Calculated properties

Ag2Al [P-62m] by r2SCAN -> minimum silver–aluminum bond distance d_min 2.71 Å
C22H16N2O2 [P-1] by r²SCAN+rVV10 -> minimum hydrogen–nitrogen bond distance d_min 1.02 Å, minimum carbon–hydrogen bond distance d_min 1.08 Å, minimum carbon–oxygen bond distance d_min 1.25 Å, minimum carbon–nitrogen bond distance d_min 1.36 Å, nearest-neighbour spacing d(C–C) 1.37 Å